1. Pb2AlBr7 (P1): r²SCAN calculated band gap 3.67 eV